DFT results

[ωB97X-D3(BJ)] saddle point for the gas-phase Ir(CH2CHCH2)(CO)3 + Si2H6 → Ir(SiH3)(CO)3 + SiH3CH2CHCH2 silylation reaction, spin multiplicity 1, reaction step 2/2: r(Ir–C) of the scissile bond = 2.39 Å, bond order (Mayer) of the Ir–C bond broken on going from reactants to products = 0.25, length of the silicon–silicon bond that breaks during the reaction = 3.42 Å, Mayer bond order of the breaking Si–Si bond = 0.05, iridium–silicon distance for the bond that the reaction forms = 2.43 Å, Mayer bond order of the Ir–Si bond formed in the reaction = 0.75
[ωB97X-D3(BJ)] gaseous Ir(C2H4)2⁺, singlet, cation of: bis(ethylene)iridium (remark: a ground state's spin is unsure; the ion may have a lower form): r(Ir-C) (center to ligand) = 2.046 Å, C2H4-Ir-C2H4 angle = 101 degrees
[ωB97X-D3(BJ)] gaseous Ir(CO)(PH3)⁻, singlet, anion of: carbonyl(phosphine)iridium: distance between the iridium and carbon atoms = 1.810 Å, distance between the iridium and phosphorus atoms = 2.169 Å, C–Ir–P valence angle = 129 degrees
[ωB97X-D3(BJ)] reactant complex of the gas-phase protolysis Ir(MeCp)(cod) + HCl → Ir(cod)Cl + MeCpH, singlet; MeCpH: 1-methylcyclopentadiene, cod: 1,5-cyclooctadiene: r(Ir–C) of the scissile bond = 2.19 Å, bond order (Mayer) of the Ir–C bond broken on going from reactants to products = 1.96, r(H–Cl) of the scissile bond = 1.31 Å, bond order (Mayer) of the H–Cl bond broken on going from reactants to products = 0.87, iridium–chlorine distance for the bond that the reaction forms = 3.80 Å, Mayer bond order of the Ir–Cl bond formed in the reaction = 0.04
[ωB97X-D3(BJ)] gaseous Ir(CO)(PMe3)⁺, singlet, cation of: carbonyl(trimethylphosphine)iridium: r(Ir-C) (center to ligand) = 1.795 Å, distance between the iridium and phosphorus atoms = 2.191 Å, C–Ir–P valence angle = 89 degrees
[ωB97X-D3(BJ)] gas-phase protolysis Ir(MeCp)(chd) + HI → Ir(chd)I + MeCpH, MeCpH: 1-methylcyclopentadiene, chd: 1,3-cyclohexadiene: first reactant's reacting Ir–C bond length = 2.18 Å, Mayer bond index for the Ir-C bond that reacts in the first reactant = 2.12, Ir Hirshfeld charge (first reactant) = 0.15 e, second reactant's reacting H–I bond length = 1.61 Å, H-I Mayer BO (reacting bond, reactant 2) = 0.99
[ωB97X-D3(BJ)] transition state of the gas-phase ligand exchange Ir(MeCp)(cod) + AlH3 → IrH(cod) + AlH2(MeCp), singlet path, step 1 of 2; cod: 1,5-cyclooctadiene: r(Ir–C) of the scissile bond = 2.16 Å, bond order (Mayer) of the Ir–C bond broken on going from reactants to products = 1.60, r(Al–H) of the scissile bond = 1.60 Å, bond order (Mayer) of the Al–H bond broken on going from reactants to products = 0.80, iridium–hydrogen distance for the bond that the reaction forms = 2.33 Å, Mayer bond order of the Ir–H bond formed in the reaction = 0.14
[ωB97X-D3(BJ)] product complex of the gas-phase ligand exchange Ir(MeCp)(chd) + Al(CH3)3 → Ir(CH3)(chd) + Al(MeCp)(CH3)2, singlet; chd: 1,3-cyclohexadiene: r(Ir–C) of the scissile bond = 2.29 Å, bond order (Mayer) of the Ir–C bond broken on going from reactants to products = 0.88, r(Al–C) of the scissile bond = 2.78 Å, bond order (Mayer) of the Al–C bond broken on going from reactants to products = 0.12, iridium–carbon distance for the bond that the reaction forms = 2.08 Å, Mayer bond order of the Ir–C bond formed in the reaction = 0.96